- FrKBr2 (R-3m): r²SCAN static dielectric constant ε0 5.3
- monoclinic AuNaC2 (C2/m, No. 12): r²SCAN static dielectric constant ε0 7.6
- orthorhombic Rb2PN5 (Fmmm, No. 69): r²SCAN+D3(BJ) static dielectric constant ε0 5.8
- cubic ZnBe3Se4 (P-43m, No. 215): PBEsol static dielectric constant ε0 8.4
- tetragonal KCl2 (I4/mmm, No. 139): PBEsol static dielectric constant ε0 9.3
- monoclinic Ca3AlGa2Si2NbO14 (C2, No. 5), +0.5% uniaxial strain along [100]: r²SCAN static dielectric constant ε0 20.1
- monoclinic VLiF6 (C2/m, No. 12), +1.2% uniaxial strain along [001]: r²SCAN+D3(BJ) static dielectric constant ε0 7.2
- tetragonal GaNaFr2Cl5F (I4mm, No. 107), +5.4% shear strain between [110] and [001]: r²SCAN+D3(BJ)-ATM static dielectric constant ε0 8.6
- hexagonal TlKO2 (P6_3/mmc, No. 194): r²SCAN static dielectric constant ε0 12.5
- K2HSBr (P21/m): PBEsol static dielectric constant ε0 6.0
- Ra2LaSbO6 (R-3), -1.5% uniaxial strain along [11-20]: r²SCAN (remark: doubtful) static dielectric constant ε0 23.4
- rhombohedral CdCN2 (cadmium cyanamide) (R-3m, No. 166): PBEsol static dielectric constant ε0 12.2